First-principles data

Within r²SCAN+rVV10, a C atom (in C11H24HfN3, which has no bond to the surface; bonded to 3 H and N; 3.9 Å above the adsorbate-free surface's top heavy atom) of reacted HfCp(NMe2)3 (turned into C11H24HfN3 (with H from the slab, with no bond to the surface)) on Ru(0001) with 1 ML of H in fcc sites (adsorbed at a surface density of 0.99 × 10¹⁴ per cm²) (remark: other products may be lower) is found to have a shortest bond length C-H of 1.09 Å, a longest bond length C-H of 1.10 Å and a bond length C-N of 1.45 Å. Within r²SCAN+rVV10, a C atom (in C4H10Al; bonded to 2 H, C and Al, and to Mo of the surface) of reacted AlEt3 (split into C4H10Al (on Mo) and C2H5 (on Mo)) on pristine Mo(110) (adsorbed at a surface density of 0.89 × 10¹⁴ per cm²) (remark: other products may be lower) is found to have a shortest bond length C-H of 1.10 Å, a longest bond length C-H of 1.11 Å, a bond length C-C of 1.53 Å, a bond length C-Al of 2.09 Å, a bond length C-Mo (to the surface) of 2.49 Å and a height above the adsorbate-free surface's top heavy atom of 2.6 Å. Within r²SCAN+rVV10, a C atom (in C6H18N3Zr; bonded to 3 H and N; one of 6 alike) of the adsorbed product of the step Si-H* + Zr(NMe2)4 → Si-Zr(NMe2)3* + HNMe2 on dimerized Si(100) (2×1) with a monolayer of H, one on each dimer atom (adsorbed at a surface density of 0.85 × 10¹⁴ per cm²) (remark: the product may have lower forms) is found to have a shortest bond length C-H of 1.09 Å, a longest bond length C-H of 1.10 Å, a bond length C-N of 1.44 Å and a height above the adsorbate-free surface's top heavy atom of 4.8 Å. Within r²SCAN+rVV10, a C atom (in C2H6Al; bonded to 3 H and Al, and to W of the surface) of the adsorbed product of the step AlMe3 → AlMe2* + Me* on bare W(110) (coverage 0.88 per nm²) (remark: the product may have lower forms) is found to have a shortest bond length C-H of 1.09 Å, a longest bond length C-H of 1.12 Å, a bond length C-Al of 2.12 Å, a bond length C-W (to the surface) of 2.37 Å and a height above the adsorbate-free surface's top heavy atom of 2.6 Å. Within r²SCAN+rVV10, a C atom (in C4H13N2OTi; bonded to 3 H and N; one of 4 alike) of the adsorbed product of the step O-Ti(NMe2)3* + H2O → O-Ti(NMe2)2(OH)* + HNMe2 (earlier: Ti(NMe2)4 binds at O-H and loses NMe2 as HNMe2) on hydroxylated anatase TiO2(001), with 4.7 terminal OH per nm² (coverage 0.78 per nm²) (remark: the real surface's full reconstruction is left out; the product may have lower forms) is found to have a shortest bond length C-H of 1.09 Å, a longest bond length C-H of 1.10 Å, a bond length C-N of 1.44 Å and a height above the adsorbate-free surface's top heavy atom of 4.1 Å. A C atom (bonded to 3 H and Si; one of 3 alike) of intact adsorbed SiMe3(OMe) on bare TiN(100) surface (adsorbed at a surface density of 0.86 × 10¹⁴ per cm²) was studied in r²SCAN+rVV10, where its shortest bond length C-H equals 1.09 Å, its longest bond length C-H equals 1.10 Å, its bond length C-Si equals 1.86 Å and its height above the adsorbate-free surface's top heavy atom equals 2.8 Å. Within r²SCAN+rVV10, a C atom (in C6H18HfN3; bonded to 3 H and N; C-N 1.48 Å; one of 5 alike) of the adsorbed product of the step Hf(NMe2)4 → Hf(NMe2)3* + NMe2* on bare AlN(10-10) (coverage 1.08 per nm²) (remark: the product may have lower forms) is found to have a shortest bond length C-H of 1.09 Å, a longest bond length C-H of 1.10 Å and a height above the adsorbate-free surface's top heavy atom of 2.5 Å. Within r²SCAN+rVV10, a C atom (bonded to 3 H and Al; C-Al 1.96 Å) of intact adsorbed AlMe2Cl on a-HfO2 (6.7 OH/nm²) (adsorbed at a surface density of 0.84 × 10¹⁴ per cm²) (remark: one small patch, and a learned potential made the glass) is found to have a shortest bond length C-H of 1.09 Å, a longest bond length C-H of 1.10 Å and a height above the adsorbate-free surface's top heavy atom of -0.1 Å. A C atom (bonded to 3 H and C; 2.7 Å above the adsorbate-free surface's top heavy atom) of intact adsorbed AlEt3 on pristine (001) facet of C54-type TiSi2 (adsorbed at a surface density of 0.64 × 10¹⁴ per cm²) was studied in r²SCAN+rVV10 (remark: the thin slab distorts; the surface is metastable, as it has a lower form), where its shortest bond length C-H equals 1.09 Å, its longest bond length C-H equals 1.11 Å and its bond length C-C equals 1.54 Å. A C atom (bonded to 3 H and C; C-C 1.53 Å; 0.6 Å above the adsorbate-free surface's top heavy atom) of intact adsorbed GaEt3 on bare amorphous InGaZnO4 (coverage 0.86 per nm²) was studied in r²SCAN+rVV10 (remark: one small patch, and a learned potential made the glass; partly dissociated, with a bond stretched by over 18%; at best metastable, as a reacted form is lower), where its shortest bond length C-H equals 1.09 Å and its longest bond length C-H equals 1.10 Å. A C atom (in C7H19HfN2O; bonded to 3 H and O) of the adsorbed product of the step O-Hf(NEtMe)3* + MeOH → O-Hf(NEtMe)2(OMe)* + HNEtMe (earlier: Hf(NEtMe)4 binds at O-H and loses NEtMe as HNEtMe) on α-cristobalite SiO2(101) slab with single (Q3) silanols at a coverage of 4.9 nm⁻² (adsorbed at a surface density of 0.61 × 10¹⁴ per cm²) was studied in r²SCAN+rVV10 (remark: the product may have lower forms), where its shortest bond length C-H equals 1.09 Å, its longest bond length C-H equals 1.10 Å, its bond length C-O equals 1.41 Å and its height above the adsorbate-free surface's top heavy atom equals 1.4 Å. Within r²SCAN+rVV10, a C atom (bonded to 3 H and C; 3.4 Å above the adsorbate-free surface's top heavy atom; one of 3 alike) of intact adsorbed Si(OEt)4 on pristine Rh(111) (adsorbed at a surface density of 1.01 × 10¹⁴ per cm²) is found to have a shortest bond length C-H of 1.09 Å, a longest bond length C-H of 1.10 Å and a bond length C-C of 1.51 Å. A C atom (in C6H18N3Zr; bonded to 3 H and N; one of 6 alike) of the adsorbed product of the step O-H* + Zr(NMe2)4 → O-Zr(NMe2)3* + HNMe2 on hydroxylated m-ZrO2(-111) at a bridging OH coverage of 4.5 nm⁻² (adsorbed at a surface density of 0.75 × 10¹⁴ per cm²) was studied in r²SCAN+rVV10 (remark: the product may have lower forms), where its shortest bond length C-H equals 1.09 Å, its longest bond length C-H equals 1.10 Å, its bond length C-N equals 1.46 Å and its height above the adsorbate-free surface's top heavy atom equals 1.7 Å. A C atom (bonded to 3 H and Ga; one of 3 alike) of intact adsorbed GaMe3 on hydroxylated α-Al2O3(0001), with 15.3 bridging OH per nm² (coverage 0.73 per nm²) was studied in r²SCAN+rVV10, where its shortest bond length C-H equals 1.09 Å, its longest bond length C-H equals 1.10 Å, its bond length C-Ga equals 2.00 Å and its height above the adsorbate-free surface's top heavy atom equals 2.8 Å. A C atom (bonded to 3 H and N; C-N 1.45 Å; one of 4 alike) of intact adsorbed HfCp(NMe2)3 on (2×2) phase of fcc-site O on Ir(111) at 1/4 ML coverage (adsorbed at a surface density of 0.98 × 10¹⁴ per cm²) was studied in r²SCAN+rVV10, where its shortest bond length C-H equals 1.09 Å, its longest bond length C-H equals 1.10 Å and its height above the adsorbate-free surface's top heavy atom equals 5.1 Å. Within r²SCAN+rVV10, a C atom (bonded to 2 H, N and C; one of 6 alike) of gaseous tris(diethylamido)aluminium (Al(NEt2)3) (one molecule in free space) is found to have a shortest bond length C-H of 1.09 Å, a longest bond length C-H of 1.10 Å, a bond length C-N of 1.46 Å and a bond length C-C of 1.53 Å.